We ran HSE06 on a C dopant on a Hf site in m-hafnia and found that its (+/0) CTL above the VBM is 0.74 eV, its (+/0) CTL below the CBM is 4.98 eV, its (0/2−) CTL above the VBM is 4.31 eV, its (0/2−) CTL below the CBM is 1.41 eV, its (2−/4−) CTL above the VBM is 4.93 eV and its (2−/4−) CTL below the CBM is 0.78 eV.